DFT results

1. 4H-SiC, Al substituting for Si complexed with Mg substituting for Si, global-minimum configuration found for each charge state: HSE06 (remark: the spin is unsure; not checked against measurements) transition level above the valence band top at a hydrostatic volume change of -1.5% (0/-1) 0.739 eV, transition level above the valence band top at a hydrostatic volume change of +1.5% (0/-1) 0.731 eV, transition level above the valence band top at -2% biaxial strain in the (001) plane (0/-1) 0.741 eV, transition level above the valence band top at +2% biaxial strain in the (001) plane (0/-1) 0.580 eV, transition level above the valence band top at -1% strain under uniaxial stress along [100] in the most favourable orientation (0/-1) 0.667 eV, transition level above the valence band top at +1% strain under uniaxial stress along [100] in the most favourable orientation (0/-1) 0.658 eV
2. wurtzite GaN, Ge substituting for Ga complexed with a N interstitial, global-minimum configuration found for each charge state: HSE06 (remark: not checked against measurements) transition level above the valence band top at a hydrostatic volume change of -1.5% (+1/0) 1.793 eV, transition level above the valence band top at a hydrostatic volume change of +1.5% (+1/0) 1.806 eV, transition level above the valence band top at +2% biaxial strain in the (001) plane (+1/0) 1.659 eV, transition level above the valence band top at -1% strain under uniaxial stress along [100] in the most favourable orientation (+1/0) 1.745 eV, transition level above the valence band top at +1% strain under uniaxial stress along [100] in the most favourable orientation (+1/0) 1.786 eV
3. ferroelectric orthorhombic HfO₂, Sc substituting for Hf complexed with Sc substituting for Hf, global-minimum configuration found for each charge state: HSE06 (remark: the pair may not be bound; its two charges lie on unlike sites or axes; not checked against measurements) transition level above the valence band top at a hydrostatic volume change of -1.5% (0/-2) 1.320 eV, transition level above the valence band top at a hydrostatic volume change of +1.5% (0/-2) 1.349 eV, transition level above the valence band top at -2% biaxial strain in the (001) plane (0/-2) 1.336 eV, transition level above the valence band top at +2% biaxial strain in the (001) plane (0/-2) 1.318 eV, transition level above the valence band top at -1% strain under uniaxial stress along [100] (0/-2) 1.338 eV, transition level above the valence band top at +1% strain under uniaxial stress along [100] (0/-2) 1.328 eV
4. wurtzite ZnO [No. 186], Ag substituting for Zn complexed with Ga substituting for Zn, global-minimum configuration found for each charge state: HSE06 (remark: not checked against measurements) transition level above the valence band top at a hydrostatic volume change of -1.5% (+1/0) 0.792 eV, transition level above the valence band top at a hydrostatic volume change of +1.5% (+1/0) 0.790 eV, transition level above the valence band top at +2% biaxial strain in the (001) plane (+1/0) 0.914 eV, transition level above the valence band top at -1% strain under uniaxial stress along [100] in the most favourable orientation (+1/0) 0.768 eV, transition level above the valence band top at +1% strain under uniaxial stress along [100] in the most favourable orientation (+1/0) 0.810 eV
5. zinc-blende GaP [No. 216], S substituting for P complexed with a H interstitial defect, global-minimum configuration found for each charge state: HSE06 (remark: the pair may not be bound; not checked against measurements) transition level above the valence band top at a hydrostatic volume change of -1.5% (+2/0) 0.597 eV, transition level above the valence band top at a hydrostatic volume change of +1.5% (+2/0) 0.669 eV, transition level above the valence band top at -2% biaxial strain in the (001) plane in the most favourable orientation (+2/0) 0.508 eV, transition level above the valence band top at +2% biaxial strain in the (001) plane in the most favourable orientation (+2/0) 0.559 eV, transition level above the valence band top at -1% strain under uniaxial stress along [110] in the most favourable orientation (+2/0) 0.565 eV, transition level above the valence band top at +1% strain under uniaxial stress along [110] in the most favourable orientation (+2/0) 0.620 eV
6. w-AlN, Y substituting for Al complexed with a N vacancy defect, global-minimum configuration found for each charge state: HSE06 (remark: not checked against measurements) transition level above the valence band top at a hydrostatic volume change of -1.5% (+1/0) 3.769 eV, transition level above the valence band top at a hydrostatic volume change of +1.5% (+1/0) 3.747 eV, transition level above the valence band top at -2% biaxial strain in the (001) plane (+1/0) 3.824 eV, transition level above the valence band top at +2% biaxial strain in the (001) plane (+1/0) 3.680 eV, transition level above the valence band top at -1% strain under uniaxial stress along [100] in the most favourable orientation (+1/0) 3.760 eV, transition level above the valence band top at +1% strain under uniaxial stress along [100] in the most favourable orientation (+1/0) 3.734 eV